Calculated properties

When chd adsorbed on Ru(0001) precovered with 1.9 chd per nm² (1.59 nm² cell, chd: 1,3-cyclohexadiene) is calculated with rev-vdW-DF2 (remark: this method missed its lab check on clean surfaces), the adsorption energy (negative if bound) is -1.99 eV. We ran r2SCAN+rVV10 on the TiN/o-Hf0.5Zr0.5O2/TiN stack in short circuit ((001)-oriented Pca2_1 film, Ti-terminated (111) electrodes) (8 cation planes thick, ordered alloy, rock-salt TiN strained to fit the film, abrupt single-domain model, polarization counted from cubic fluorite, with Zr in place of all the outermost cations at its top interface, polarized toward the top interface) (remark: not checked against measurements) and found that its out-of-plane polarization in the film's middle as a share of the bulk's is 90 %.